Crystal	Symmetry	Case	Method	Electron affinity χ [eV]
tetragonal MgHg2Cd2Te5	I-4m2, tetragonal	(100) facet, MgHg2Cd2Te5-terminated, with MgHg2Cd2Te5 beneath, from the bulk band edges	HSE06	4.51
orthorhombic SrSc2O4	Cmcm, orthorhombic	(001) facet, O-terminated, with Sc beneath, from the bulk band edges	HSE06	2.28